Q: What does DFT-PBE give for a (001) slab of CoPtSi2 [P21] (14.1 Å thick film) (remark: doubtful: it includes the strain energy of another functional's geometry)?
A: The surface energy is 0.89 J/m².

Q: What does PET-OMAD-S (machine-learned potential) give for a (11-20) slab of delafossite PdCoO2 (7.0 Å thick film)?
A: The surface energy is 1.71 J/m².

Task: estimate the EAM (force field) result for a (010) slab of Co2Ag2Al3 [Cm] (4.3 Å thick film).
Answer: surface energy 1.38 J/m²

Q: What does DFT-PBEsol give for a (11-20) slab of TlGaPAs [R3m] (8.3 Å thick film)?
A: The surface energy is 0.52 J/m².

Task: estimate the PET-OMat-S (machine-learned potential) result for a (10-10) slab of ReRu [P-3m1] (7.1 Å thick film).
Answer: surface energy 2.83 J/m²

Q: What does LAK give for a (001) slab of TiO2 [Pnma] (18.0 Å thick film) (remark: doubtful: it includes the strain energy of another functional's geometry)?
A: The surface energy is 0.86 J/m².
Experiment gives TiO2 (rutile, P42/mnm) a mean surface energy of 2.2 J/m² (anhydrous surface).

Q: What does DFT-PBEsol give for a (11-20) slab of Mg3SSeTe [P3m1] (8.6 Å thick film) (remark: doubtful: it includes the strain energy of another functional's geometry)?
A: The surface energy is 0.45 J/m².

Task: estimate the DFT-PBEsol result for a (0001) slab of CoNi3 [P63/mmc] (6.0 Å thick film).
Answer: surface energy 2.27 J/m²

Q: What does DFT-PBEsol give for a (110) slab of LiTiO2 [P4/mmm] (8.4 Å thick film)?
A: The surface energy is 1.00 J/m².

Q: What does DFT (LDA) give for a (110) slab of cubic TiC (7.7 Å thick film) (remark: doubtful: it includes the strain energy of another functional's geometry)?
A: The surface energy is 4.11 J/m².
Measurements on TiC (Fm-3m) find a mean surface energy of 1.19 J/m² (polycrystal).

Q: What does PET-OMat-S (machine-learned potential) give for a (110) slab of Fe2PtPd [P4/mmm] (7.7 Å thick film)?
A: The surface energy is 2.01 J/m².

Task: estimate the DFT-PBEsol result for a (010) slab of PtCu3 [C2/m] (6.8 Å thick film).
Answer: surface energy 2.04 J/m²

Task: estimate the DFT-PBEsol result for a (100) slab of Ni2TlS2 [I4/mmm] (7.4 Å thick film).
Answer: surface energy 0.52 J/m²

Q: What does rev-vdW-DF2 give for the (100) surface of Ti2SeS [Imm2] (9.9 Å film) (remark: doubtful: it includes the strain energy of another functional's geometry)?
A: The surface energy is 1.69 J/m².

Q: What does DFT-PBEsol give for the (11-20) surface of IrAl3 [R-3m] (7.2 Å film)?
A: The surface energy is 1.70 J/m².

Task: estimate the DFT (LDA) result for a (010) slab of InAlN2 [Pmn21] (5.9 Å thick film) (remark: doubtful: it includes the strain energy of another functional's geometry).
Answer: surface energy 3.68 J/m²

Task: estimate the EAM (force field) result for a (110) slab of fcc Cu (11.3 Å thick film).
Answer: surface energy 1.41 J/m²
Experiment gives Cu (Fm-3m) a mean surface energy of 1.7 J/m² (approximate, solid-vapour).

Q: What does DFT-PBE give for a (001) slab of HfTiO4 [C2/m] (21.6 Å thick film) (remark: doubtful: it includes the strain energy of another functional's geometry)?
A: The surface energy is 1.49 J/m².

Task: estimate the rSCAN result for the (001) surface of Au [Fm-3m] (6.1 Å film) (remark: doubtful: it includes the strain energy of another functional's geometry).
Answer: surface energy 1.01 J/m²
Experiment gives Au (Fm-3m) a mean surface energy of 1.39 J/m² (at the melting point).

Task: estimate the EAM (force field) result for the (100) surface of gamma-TiCu [P4/nmm] (6.3 Å film).
Answer: surface energy 1.69 J/m²

Q: What does DFT (LDA) give for a (10-10) slab of TiCrP [P-62m] (5.5 Å thick film) (remark: doubtful: it includes the strain energy of another functional's geometry)?
A: The surface energy is 3.09 J/m².

Q: What does RPBE give for a (010) slab of NiAgCu4 [Cm] (3.7 Å thick film)?
A: The surface energy is 1.40 J/m².

Q: What does PET-OMat-S (machine-learned potential) give for a (10-10) slab of Pt2Si [P-62m] (5.6 Å thick film)?
A: The surface energy is 1.48 J/m².

Q: What does SevenNet-0 (machine-learned potential) give for the (10-11) surface of Gd2O2Se [P-3m1] (9.0 Å film)?
A: The surface energy is 1.16 J/m².

Task: estimate the DFT-r2SCAN result for the (0001) surface of trigonal Te [P3121] (9.9 Å film).
Answer: surface energy 0.38 J/m²

Q: What does PBE+D3(BJ) give for a (11-20) slab of NaLaO2 [R-3m] (7.2 Å thick film)?
A: The surface energy is 1.28 J/m².

Task: estimate the DFT-PBEsol result for the (010) surface of Cd3ZnSSe3 [Cm] (10.4 Å film).
Answer: surface energy 0.28 J/m²

Q: What does PET-OMat-S+D3(BJ) (machine-learned potential) give for a (110) slab of HP3-SiS2 (10.0 Å thick film)?
A: The surface energy is 0.77 J/m².

Q: What does DFT-PBEsol give for the (100) surface of CoAg2Cu [Ama2] (4.3 Å film)?
A: The surface energy is 1.27 J/m².

Q: What does PET-OMat-S (machine-learned potential) give for a (010) slab of Nb2CN [C2/m] (7.9 Å thick film)?
A: The surface energy is 2.39 J/m².

Q: What does DFT-PBE give for the (11-20) surface of Li4AgCuSb2 [R3m] (6.9 Å film)?
A: The surface energy is 0.49 J/m².

Q: What does DFT-PBE give for a (11-20) slab of TaNbC2 [R-3m] (4.7 Å thick film) (remark: doubtful: it includes the strain energy of another functional's geometry)?
A: The surface energy is 3.35 J/m².